DFT results

* AgBiTi2O6 (silver bismuth titanium oxide) (Pmc21): optB86b-vdW volume 12 Å³/atom
* Al1 S1 Si1 (R-3m): r²SCAN+D4 density 2.25 g/cm³, energy above competing phases 23 meV/atom
* ZnGa2SnN4 (zinc gallium tin nitride) (I-42m): r2SCAN net moment 0.0 μB/atom
* Br1 Na3 Te2 (R-3c): Meep, on r²SCAN+rVV10 with the gap of HSE06 wire-grid extinction ratio at 193 nm 28.1 dB, wire-grid transmittance at 193 nm 28 %
* Ge1 Na4 S8 Sn1 Zn2 (P1): HSE06 theoretical band gap 3.2 eV
* Mg2 S1 Te1 (I-42d): G0W0 from r²SCAN (with r²SCAN's spin-orbit coupling added) theoretical least direct gap by G0W0 with spin-orbit coupling 4.17 eV, theoretical excess of the least direct gap over the band gap by G0W0 with spin-orbit coupling 0.00 eV
* CaGa2Al2As4 (calcium gallium aluminum arsenide) (P-3m1): r2SCAN shear modulus 45 GPa, Young's modulus 111 GPa
* Lu3YO6 (lutetium yttrium oxide) (Ia-3): HSE06 theoretical least direct gap 5.51 eV, theoretical band gap with spin-orbit coupling 5.48 eV, density 8.29 g/cm³, energy above competing phases 1 meV/atom
* (011) Cd1 Cs2 Ge1 Te4 surface (Pca21): r²SCAN+rVV10 (remark: perhaps lowered by a distortion) surface energy 0.3 J/m2
* MgSb2 (magnesium antimonide) (I4122): r2SCAN volume 31 Å³/atom
* RhVO4 (rhodium vanadium oxide) (I41md): r2SCAN electronic permittivity 15.58, lowest optical vibration at Γ -148 cm⁻¹, highest vibration at Γ, with the longitudinal shift 811 cm⁻¹, largest principal Born charge of V 8.48 e, largest principal refractive index 4.11
* Bi4 Pb7 Se2 Te11 (P-3m1): r²SCAN+rVV10 net moment 0.0 μB/atom